First-principles data

Mg3Sb2 (P-3m1), -1% axial strain in the [11-20] direction by HSE06@PBE -> calculated electronic band gap 0.54 eV [measured: unstrained Mg3Sb2 (P-3m1): band gap = 0.82 eV (0 K)]
HgGa2 (Fm-3m) by PBEsol -> calculated electronic band gap 0.00 eV